When rhombohedral Ba₈RhAu₄ (R3̄m, no. 166) is calculated with r2SCAN, the unit-cell parameter a is 9.333 angstrom and the c is 22.60 angstrom. We ran HSE06 on hexagonal CdZn₂S₂Se (P6₃mc, no. 186) and found that its unit-cell parameter a is 4.002 angstrom, its c is 19.75 angstrom, its mass per unit volume is 4.684 g/cc, its mean nearest-neighbour distance is 2.393 angstrom and its shortest interatomic contact is 2.346 angstrom. We ran HSE06 on Ba4LaSn3O12 (Im-3m) and found that its electronic density of states near the Fermi level (within about 0.4 eV) is 0.605 states/eV per atom. When monoclinic Ti₃V₂C₅ (C2/m, no. 12) is calculated with r2SCAN, the electronic density of states near the Fermi level (within about 0.2 eV) is 0.326 states/eV per atom. When the (101̄0) surface of hexagonal BaCu₂Si (P6₃/mmc, no. 194) (3.6 Å slab) is calculated with HSE06 (remark: doubtful), the electronic density of states near the Fermi level (within about 0.2 eV) is 0.298 states/eV per atom. When the (112̄0) surface of trigonal Co₃AgCu₂ (P3m1, no. 156) (3.8 Å slab) is calculated with optB88-vdW, the electronic density of states near the Fermi level (within about 0.2 eV) is 0.937 states/eV per atom and the largest on-site spin moment is 1.901 μB. When a neutral La monovacancy in tetragonal LaFeSi₃ (I4mm, no. 107) (supercell size: 25 atoms, reference: pure elements) is calculated with PBEsol, the formation enthalpy is 4.94 eV. When the (1 0 0) surface of tetragonal HfAuAg (P4/nmm, no. 129) (10.3 Å slab) is calculated with HISS+SOC, the electron work function is 3.75 eV. When a (0001) film of elemental lithium (~15 Å thick) is calculated with LDA, the electron work function is 3.36 eV. We ran AM05 on tetragonal TiV₂Ge₂ (P4/mbm, no. 127) (remark: doubtful: it includes the strain energy of another functional's geometry) and found that its enthalpy of formation is -0.43 eV/atom. We ran PBEsol+DMFT on orthorhombic CuCrSnSe₄ (Imma, no. 74) and found that its theoretical bandgap energy is 0.00 eV. Experimentally, CuCrSnSe4 (cubic, Fd-3m) has a band gap of 0.5 eV. We ran r2SCAN on a neutral Te monovacancy (site 2 of 4) in monoclinic HgZn₂SeTe₂ (Pm, no. 6) (simulation box of 24 atoms) and found that its mean outward NN displacement Δr around the defect is -0.419 angstrom and its displacement d_max of the most displaced host atom is 2.978 angstrom. When the (0 0 1) surface of monoclinic PtCuZn₃ (C2/c, no. 15) (8.7 Å slab) is calculated with HSE06, the electron work function is 4.70 eV. We ran r2SCAN+rVV10 on a neutral Se monovacancy (site 5 of 6) in monoclinic PdZrMoSe₆ (Cm, no. 8) (supercell size: 27 atoms, reference: pure elements) and found that its formation enthalpy is 2.04 eV. We ran HSE06 on the (100) surface of LaCu2GaGe (P4/nmm) (4.2 Å film) (remark: doubtful: it includes the strain energy of another functional's geometry) and found that its specific surface energy is 1.32 J m⁻². When tetragonal HfTi₂Zn₃ (P4/mmm, no. 123) is calculated with r2SCAN+SOC (remark: doubtful: it includes the strain energy of another functional's geometry), the enthalpy of formation is -0.23 eV/atom.